Computed values

Crystal, Space group, Method, E_form [eV per atom]
PdSc₂RuTe₂, P4̄m2, optB86b-vdW, -0.87
Ca(SCN)₂, P4̄m2, r2SCAN, -0.43